compound, system, theory, remark, result
gaseous SiMeF, name: fluoro(methyl)silicon, G0W0@ωB97X-D3(BJ)//ωB97X-D3(BJ), -, "binding energy of occupied level 1, counted from the highest, with levels of like energy grouped 9.2 eV; binding energy of occupied level 2, counted from the highest, with levels of like energy grouped 13.7 eV; binding energy of occupied level 3, counted from the highest, with levels of like energy grouped 14.5 eV; binding energy of occupied level 4, counted from the highest, with levels of like energy grouped 15.8 eV; binding energy of occupied level 5, counted from the highest, with levels of like energy grouped 18.1 eV"
gaseous Si(NHtBu)2, name: bis(tert-butylamido)silicon, G0W0@ωB97X-D3(BJ)//ωB97X-D3(BJ), -, "binding energy of occupied level 1, counted from the highest, with levels of like energy grouped 8.2 eV; binding energy of occupied level 2, counted from the highest, with levels of like energy grouped 8.5 eV; binding energy of occupied level 3, counted from the highest, with levels of like energy grouped 10.0 eV; binding energy of occupied level 4, counted from the highest, with levels of like energy grouped 11.6 eV; binding energy of occupied level 5, counted from the highest, with levels of like energy grouped 12.0 eV; binding energy of occupied level 6, counted from the highest, with levels of like energy grouped 12.2 eV"
gaseous SiCpF, name: (cyclopentadienyl)fluorosilicon, G0W0@ωB97X-D3(BJ)//ωB97X-D3(BJ), -, "binding energy of occupied level 1, counted from the highest, with levels of like energy grouped 9.2 eV; binding energy of occupied level 2, counted from the highest, with levels of like energy grouped 9.6 eV; binding energy of occupied level 3, counted from the highest, with levels of like energy grouped 13.5 eV; binding energy of occupied level 4, counted from the highest, with levels of like energy grouped 14.0 eV; binding energy of occupied level 5, counted from the highest, with levels of like energy grouped 15.0 eV; binding energy of occupied level 6, counted from the highest, with levels of like energy grouped 15.2 eV"
gaseous AlH2Me, name: dihydrido(methyl)aluminium, G0W0@ωB97X-D3(BJ)//ωB97X-D3(BJ), -, "binding energy of occupied level 1, counted from the highest, with levels of like energy grouped 10.8 eV"
gaseous Nb(O)Et3, name: triethyloxoniobium, G0W0@ωB97X-D3(BJ)//ωB97X-D3(BJ), not checked against measurements, "binding energy of occupied level 1, counted from the highest, with levels of like energy grouped 9.5 eV; binding energy of occupied level 2, counted from the highest, with levels of like energy grouped 11.7 eV; binding energy of occupied level 3, counted from the highest, with levels of like energy grouped 11.8 eV; binding energy of occupied level 4, counted from the highest, with levels of like energy grouped 12.5 eV; binding energy of occupied level 5, counted from the highest, with levels of like energy grouped 12.8 eV; binding energy of occupied level 6, counted from the highest, with levels of like energy grouped 12.9 eV"
gaseous Ge(vinyl), name: vinylgermanium, G0W0@ωB97X-D3(BJ)//ωB97X-D3(BJ), not checked against measurements, "binding energy of occupied level 1, counted from the highest, with levels of like energy grouped 7.0 eV; binding energy of occupied level 2, counted from the highest, with levels of like energy grouped 9.5 eV; binding energy of occupied level 3, counted from the highest, with levels of like energy grouped 9.8 eV; binding energy of occupied level 4, counted from the highest, with levels of like energy grouped 10.6 eV; binding energy of occupied level 5, counted from the highest, with levels of like energy grouped 13.7 eV; binding energy of occupied level 6, counted from the highest, with levels of like energy grouped 14.8 eV"
gaseous CrOBr3, name: tribromooxochromium, G0W0@ωB97X-D3(BJ)//ωB97X-D3(BJ), not checked against measurements, "binding energy of occupied level 1, counted from the highest, with levels of like energy grouped 10.2 eV; binding energy of occupied level 2, counted from the highest, with levels of like energy grouped 10.5 eV; binding energy of occupied level 3, counted from the highest, with levels of like energy grouped 10.6 eV; binding energy of occupied level 4, counted from the highest, with levels of like energy grouped 10.8 eV; binding energy of occupied level 5, counted from the highest, with levels of like energy grouped 11.1 eV; binding energy of occupied level 6, counted from the highest, with levels of like energy grouped 12.0 eV"
gaseous NH2Br, name: bromoamine, G0W0@ωB97X-D3(BJ)//ωB97X-D3(BJ), -, "binding energy of occupied level 1, counted from the highest, with levels of like energy grouped 10.0 eV; binding energy of occupied level 2, counted from the highest, with levels of like energy grouped 11.0 eV; binding energy of occupied level 3, counted from the highest, with levels of like energy grouped 12.8 eV; binding energy of occupied level 4, counted from the highest, with levels of like energy grouped 15.0 eV; binding energy of occupied level 5, counted from the highest, with levels of like energy grouped 17.6 eV"
gaseous SiCpF3, name: (cyclopentadienyl)trifluorosilane, G0W0@ωB97X-D3(BJ)//ωB97X-D3(BJ), -, "binding energy of occupied level 1, counted from the highest, with levels of like energy grouped 9.1 eV; binding energy of occupied level 2, counted from the highest, with levels of like energy grouped 10.9 eV; binding energy of occupied level 3, counted from the highest, with levels of like energy grouped 13.1 eV; binding energy of occupied level 4, counted from the highest, with levels of like energy grouped 13.5 eV; binding energy of occupied level 5, counted from the highest, with levels of like energy grouped 14.4 eV; binding energy of occupied level 6, counted from the highest, with levels of like energy grouped 14.9 eV"
gaseous SbH2I, name: dihydridoiodoantimony, G0W0@ωB97X-D3(BJ)//ωB97X-D3(BJ), -, "binding energy of occupied level 1, counted from the highest, with levels of like energy grouped 9.3 eV"
gaseous HfFCl2, name: dichlorofluorohafnium, G0W0@ωB97X-D3(BJ)//ωB97X-D3(BJ), not checked against measurements, "binding energy of occupied level 1, counted from the highest, with levels of like energy grouped 8.1 eV; binding energy of occupied level 2, counted from the highest, with levels of like energy grouped 12.4 eV; binding energy of occupied level 3, counted from the highest, with levels of like energy grouped 12.6 eV; binding energy of occupied level 4, counted from the highest, with levels of like energy grouped 13.2 eV; binding energy of occupied level 5, counted from the highest, with levels of like energy grouped 13.9 eV; binding energy of occupied level 6, counted from the highest, with levels of like energy grouped 15.5 eV"
gaseous SeO(OH), name: hydroxooxoselenium, G0W0@ωB97X-D3(BJ)//ωB97X-D3(BJ), not checked against measurements, "binding energy of occupied level 1, counted from the highest, with levels of like energy grouped 9.2 eV; binding energy of occupied level 2, counted from the highest, with levels of like energy grouped 11.4 eV; binding energy of occupied level 3, counted from the highest, with levels of like energy grouped 11.7 eV; binding energy of occupied level 4, counted from the highest, with levels of like energy grouped 11.8 eV; binding energy of occupied level 5, counted from the highest, with levels of like energy grouped 12.9 eV; binding energy of occupied level 6, counted from the highest, with levels of like energy grouped 13.5 eV"